Compound	Symmetry	System	Theory	Surface energy of the lowest termination of the easiest face at the C-rich limit [J/m²]	Work function of the lowest termination of the easiest face at the C-rich limit [eV]
PtTi3C2	P63/mmc	rich: C	r²SCAN	1.58	4.26
AlNb4C2	Cmcm	-	r²SCAN	2.17	4.27
Ti9Si2C8	P-3m1	rich: C	r²SCAN	1.86	5.07
Ta4Si2C3	P-3m1	rich: C	r²SCAN	1.51	5.31